Crystal & Space group & System & Functional & Remark & Result \\
\hline
tetragonal BiSO (100) surface & I4/mmm & 3.9 Å thick & SOGGA & doubtful: it includes the strain energy of another functional's geometry & surface energy per unit area 0.43 J/m² \\
hexagonal LaFI2 & P63/mmc & two-dimensional (2D) nanosheet, 2-layer & HSE06+D3 & - & electron affinity χ 3.36 eV \\